DFT results

With MACE-MPA-0 (machine-learned potential), we obtain for ZnPt₄La (space group No. 65) a lowest optical phonon at the zone centre (negative if imaginary) of 50.16 cm⁻¹.
With HSE, we obtain for ZrYF₆ (space group No. 225) (+1.5% strain along [110], no Poisson relaxation) a lowest optical phonon at the zone centre (negative if imaginary) of -272.6 cm⁻¹.
Calculations on chalcopyrite AgGaS2 (space group I-42d) (+1.2% uniaxial strain along [110]) with MACE-MPA-0 (machine-learned potential) yield a lowest optical phonon at the zone centre (negative if imaginary) of 41.80 cm⁻¹.
Calculations on GaPdTiLi (space group No. 216) with PET-OMAD-S (machine-learned potential) yield a lowest optical phonon at the zone centre (negative if imaginary) of 178.4 cm⁻¹, a mean lattice thermal conductivity at 300 K of 9.251 W/(m K) and a mean lattice thermal conductivity at 300 K with a single isotope of each element of 9.542 W/(m K).
With GGA-PBEsol, we obtain for In₂Zn₂CdO₆ (space group No. 160) (-1.5% (112̄0) biaxial strain) a lowest optical phonon at the zone centre (negative if imaginary) of 38.65 cm⁻¹.
Calculations on Tl₂YLaS₄ (space group No. 10) (+2.4% (001) biaxial strain) with r²SCAN yield a lowest optical phonon at the zone centre (negative if imaginary) of 30.26 cm⁻¹, a mean electronic relative permittivity of 6.293 and a long-wavelength refractive index (mean over directions) of 2.509.
With GGA-PBEsol, we obtain for Zn₃MgSe₂Te₂ (space group No. 156) a lowest optical phonon at the zone centre (negative if imaginary) of 28.15 cm⁻¹.
With GGA-PBEsol, we obtain for AlGa₃N₂P₂ (space group No. 8) (+0.75% [010] uniaxial strain) a lowest optical phonon at the zone centre (negative if imaginary) of 77.86 cm⁻¹.
With GGA-PBEsol, we obtain for PdTaHg (space group No. 129) a lowest optical phonon at the zone centre (negative if imaginary) of 20.95 cm⁻¹.
With rVV10, we obtain for PbSTe (space group No. 186) (lattice parameters set to SnSTe values) a lowest optical phonon at the zone centre (negative if imaginary) of -40.39 cm⁻¹.
With MACE-MPA-0 (machine-learned potential), we obtain for BaYB2O6 (space group R-3) a lowest optical phonon at the zone centre (negative if imaginary) of 40.81 cm⁻¹.
With PBE0, we obtain for hexagonal perovskite cesium vanadium trichloride (remark: not the ground state) a lowest optical phonon at the zone centre (negative if imaginary) of 26.92 cm⁻¹.
With r²SCAN, we obtain for In₂CsRbSe₄ (space group No. 187) a lowest optical phonon at the zone centre (negative if imaginary) of 31.70 cm⁻¹, a mean electronic relative permittivity of 6.023 and a long-wavelength refractive index (mean over directions) of 2.454.
With GGA-PBEsol, we obtain for Zn₄SSe₃ (space group No. 8) a lowest optical phonon at the zone centre (negative if imaginary) of 55.22 cm⁻¹, a mean electronic relative permittivity of 7.089 and a long-wavelength refractive index (mean over directions) of 2.663.
Calculations on AgRh₂Y₃ (space group No. 123) with GGA-PBEsol yield a lowest optical phonon at the zone centre (negative if imaginary) of 60.06 cm⁻¹.
With GGA-PBEsol, we obtain for Sn₂Co₂ZrLa (space group No. 164) a lowest optical phonon at the zone centre (negative if imaginary) of 106.9 cm⁻¹.